Computed values

## LiCaAs, (001) film, about 8 Å thick, with Sr for the outermost Ca
HSE06 results
E_vac − E_CBM: 1.46 eV

## ordered TiCoNiGa0.5Al0.5 (P-4m2)
vdW-DF2 results
density of states N(E) averaged over approximately E_F ± 0.4 eV: 0.913 states/eV per atom
degree of spin polarisation around E_F: -2.65 %
maximum local spin moment: 0.233 μ_B

## BaCuAs (P63/mmc), neutral Cu vacancy, 24-atom cell, from the pure elements
PBEsol results
defect formation enthalpy ΔH_f: 0.51 eV

## Zn6Sb3AsO12 (Pc)
r2SCAN results
arithmetic mean of the Voigt and Reuss shear moduli: 17.35 GPa
VRH Young's modulus: 43.28 GPa
highest zone-center phonon frequency of the computed cell: 767.2 cm^-1
E_mix (ref. Zn3As2O6 and Zn3Sb2O6, both P21/c): 0.927 meV/atom
Poisson's ratio (Voigt–Reuss–Hill average): 0.247
isotropic aggregate V_P: 3.279 km s⁻¹

## Cs2IrClBr5 (I4mm)
HSE12 results
maximum local spin moment: 0.770 μ_B

## MgMo2Si2 (P4/mbm), neutral interstitial oxygen, 30-atom host supercell
r2SCAN results
density of states N(E) averaged over approximately E_F ± 0.4 eV: 0.271 states/eV per atom

## MgZrNi2 (Amm2)
PBEsol+DMFT results
max. long-lived d moment (PM state): 0.042 μ_B
largest equal-time local magnetic moment of any d shell: 0.983 μ_B
quasiparticle mass enhancement 1/Z: 1.131

## ordered Sn0.25Ge0.625Si0.125 (Pmm2), neutral tin on the germanium site (site 1 of 5), 32 atoms per supercell, pure elements as reference
HSE06 results
remark: doubtful: it includes the strain energy of another functional's geometry
defect formation enthalpy ΔH_f: 0.24 eV